r2SCAN+SOC gives a gold-for-silver substitution (Au(Ag)) (site 1 of 5) in Ag12AlSn3 (space group #123) (4.17% Au) a near-Fermi-level density of states (DOS, window half-width ≈ 0.4 eV) of 0.287 states/eV per atom.
r2SCAN+SOC predicts that a neutral W vacancy (site 3 of 3) in Hf3Ti2W3C4 (space group P3m1) (48-atom cell) has a near-Fermi-level density of states (DOS, window half-width ≈ 0.4 eV) of 0.674 states/eV per atom.
HSE06 hybrid DFT gives a neutral cobalt monovacancy (V(Co)) in Hf2CoNiSi2 (space group #160) (24-atom cell) a near-Fermi-level density of states (DOS, window half-width ≈ 0.4 eV) of 0.178 states/eV per atom, a spin polarization near EF of -40.18 %, a M_tot per cell of 2.819 Bohr magnetons and a maximum local spin moment of 1.115 Bohr magnetons.
HISS gives a thallium-for-indium substitution (Tl(In)) in TiAl3-type Pd3In (space group #139) (1 in 8) a near-Fermi-level density of states (DOS, window half-width ≈ 0.4 eV) of 0.254 states/eV per atom.
HISS gives a neutral titanium monovacancy (V(Ti)) (next to 2 C and 3 O) in Ti8C4O3 (space group #12) (30-atom cell) a near-Fermi-level density of states (DOS, window half-width ≈ 0.4 eV) of 0.299 states/eV per atom.
v2-sregTM predicts that Mg3Y3AuCu2 (space group #157) has a near-Fermi-level density of states (DOS, window half-width ≈ 0.4 eV) of 0.858 states/eV per atom.
DFT (PBEsol) predicts that a neutral molybdenum monovacancy (V(Mo)) (site 1 of 3) in TaMo3Se4Te4 (space group #8) (24-atom cell) has a near-Fermi-level density of states (DOS, window half-width ≈ 0.4 eV) of 0.514 states/eV per atom.
r2SCAN-L predicts that a two-dimensional crystal of Ta2MoS5Se has a near-Fermi-level density of states (DOS, window half-width ≈ 0.4 eV) of 0.593 states/eV per atom.
BEEF-vdW predicts that Zn substituting for Fe (next to 6 Al and 2 Ga) in Fe4GaAl3 (space group Pmmm) (12.5% Zn) has a near-Fermi-level density of states (DOS, window half-width ≈ 0.4 eV) of 0.940 states/eV per atom, a spin polarization near EF of -36.67 %, a M_tot per cell of 2.635 Bohr magnetons and a maximum local spin moment of 0.757 Bohr magnetons.
vdW-DF-cx predicts that Mg5Pd (space group #123) has a near-Fermi-level density of states (DOS, window half-width ≈ 0.4 eV) of 0.364 states/eV per atom.
HSE06 hybrid DFT predicts that Sb substituting for Si (site 3 of 3) in Nb2Si3C5 (space group P3m1) (8.33% Sb) has a near-Fermi-level density of states (DOS, window half-width ≈ 0.4 eV) of 0.248 states/eV per atom.
HSE06 hybrid DFT gives Ti3Re8Al (space group P3m1) a near-Fermi-level density of states (DOS, window half-width ≈ 0.4 eV) of 0.562 states/eV per atom.
DFT-LDA predicts that La6SnO12 (space group R-3) has a near-Fermi-level density of states (DOS, window half-width ≈ 0.4 eV) of 1.017 states/eV per atom.
SOGGA gives PdPt5CoAl2 (space group Fmm2) a near-Fermi-level density of states (DOS, window half-width ≈ 0.4 eV) of 0.779 states/eV per atom, a spin polarization near EF of -41.88 % and a maximum local spin moment of 1.645 Bohr magnetons.
DFT (PBEsol) predicts that a neutral aluminum monovacancy (V(Al)) in Ti2FeAl3 (space group #194) (36-atom cell) has a near-Fermi-level density of states (DOS, window half-width ≈ 0.4 eV) of 0.971 states/eV per atom, a M_tot per cell of 0.000 Bohr magnetons and a maximum local spin moment of 0.000 Bohr magnetons.
optB88-vdW gives β-MoGe2 (space group I4/mmm) a near-Fermi-level density of states (DOS, window half-width ≈ 0.4 eV) of 0.246 states/eV per atom.
DFT (PBEsol) predicts that Ca substituting for Cu in PtCu3 (space group Pm-3m) (1 in 24) has a near-Fermi-level density of states (DOS, window half-width ≈ 0.4 eV) of 0.397 states/eV per atom.
r2SCAN meta-GGA gives a neutral titanium monovacancy (V(Ti)) (site 1 of 2) in Ti3NTe (space group #63) (30-atom cell) a near-Fermi-level density of states (DOS, window half-width ≈ 0.4 eV) of 0.677 states/eV per atom.
r2SCAN+rVV10 predicts that Sn substituting for Fe (next to 4 Fe and 4 Ge) in Fe3Ge (space group Fm-3m) (1 in 24) has a near-Fermi-level density of states (DOS, window half-width ≈ 0.4 eV) of 0.600 states/eV per atom, a spin polarization near EF of -43.59 %, a M_tot per cell of 56.3 Bohr magnetons and a maximum local spin moment of 2.838 Bohr magnetons.
r2SCAN meta-GGA predicts that Mo3Ir (space group #223) has a near-Fermi-level density of states (DOS, window half-width ≈ 0.4 eV) of 1.062 states/eV per atom.
AM05 gives a mercury-for-aluminum substitution (Hg(Al)) in MgZnGaAl2 (space group #107) (1 in 10) a near-Fermi-level density of states (DOS, window half-width ≈ 0.4 eV) of 0.244 states/eV per atom.
r2SCAN meta-GGA gives Ca2Rh4InSb3 (space group #115) a near-Fermi-level density of states (DOS, window half-width ≈ 0.4 eV) of 0.554 states/eV per atom.
r2SCAN meta-GGA gives an aluminum-for-boron substitution (Al(B)) (site 1 of 4) in FeNi5B6 (space group #38) (1 in 18) a near-Fermi-level density of states (DOS, window half-width ≈ 0.4 eV) of 0.303 states/eV per atom, a spin polarization near EF of -3.69 %, a M_tot per cell of 4.731 Bohr magnetons and a maximum local spin moment of 1.627 Bohr magnetons.
DFT (PBEsol) gives a neutral tin interstitial (Sn(i)) in Mg4GaSn3 (space group #123) (32-atom cell) (remark: doubtful) a near-Fermi-level density of states (DOS, window half-width ≈ 0.4 eV) of 0.431 states/eV per atom.
DFT-LDA gives a cadmium-for-gallium substitution (Cd(Ga)) (12-fold site) in YCu4Ga6 (space group #187) (1 in 18) a near-Fermi-level density of states (DOS, window half-width ≈ 0.4 eV) of 0.321 states/eV per atom.
optB86b-vdW gives a zirconium-for-niobium substitution (Zr(Nb)) (6-fold site) in Nb3Si2 (space group #127) (1 in 18) a near-Fermi-level density of states (DOS, window half-width ≈ 0.4 eV) of 0.581 states/eV per atom.
MS-B86bl predicts that a rubidium-for-barium substitution (Rb(Ba)) in Ba2PdO2F2 (space group #139) (1 in 10) has a near-Fermi-level density of states (DOS, window half-width ≈ 0.4 eV) of 0.439 states/eV per atom.
optPBE-vdW predicts that LaYRu4 (space group #216) has a near-Fermi-level density of states (DOS, window half-width ≈ 0.4 eV) of 1.381 states/eV per atom.
r2SCAN+SOC gives Sc9Bi3C2N (space group #164) a near-Fermi-level density of states (DOS, window half-width ≈ 0.4 eV) of 0.706 states/eV per atom and a formation energy referenced to the Pm-3m phases of Sc3BiN and Sc3BiC of -0.524 meV per atom.
HSE06 hybrid DFT gives Hf3NbC2Si2 (space group P3m1) a near-Fermi-level density of states (DOS, window half-width ≈ 0.4 eV) of 0.347 states/eV per atom.
HSE06 hybrid DFT gives a neutral hafnium monovacancy (V(Hf)) in HfPtGe (space group #157) (27-atom cell) a near-Fermi-level density of states (DOS, window half-width ≈ 0.4 eV) of 0.289 states/eV per atom.
HSE06 hybrid DFT predicts that an aluminum-for-gallium substitution (Al(Ga)) (4-fold site) in Y2Ir4NiGa3 (space group #21) (1 in 9) has a near-Fermi-level density of states (DOS, window half-width ≈ 0.4 eV) of 0.425 states/eV per atom.